First-principles data

Compound & Space group & Case & Functional & Remark & Result \\
\hline
Fe2CoPd & P4/mmm & (110) surface, 5.7 Å film & LDA & - & work function 5.1 eV \\
willemite-II N4Si3 & - & C dopant on a N site (CN), 1 in every 16 substituted & PBEsol & - & largest spin moment on one atom 0.337 μB \\
CsKHI & P4mm & Te substituting for I, 1 in 8 & LDA & - & net spin moment of the cell 1 μB; largest spin moment on one atom 0.140 μB \\
Ti2MnCo & P4/mmm & - & PBE & doubtful: it includes the strain energy of another functional's geometry & formation energy -0.4 eV per atom \\
Ag2Se & P212121 & (001) surface, 11.5 Å film & PBE & - & surface energy 0.3 J/m² \\
intermetallic Au3Cd2 (001) surface & C2/m, #12 & 4.7 Å thin film & revPBE & doubtful & density of states within about 0.2 eV of the Fermi level 0.248 states/eV per atom \\
B2 CoFe (110) surface & Pm-3m, #221 & 6.0 Å thin film & r2SCAN & - & work function 4.9 eV \\
indium aluminum nitride InAlN2 & P3m1, #156 & - & TPSS & - & hole mass (harmonic mean over directions) 0.351 m_e \\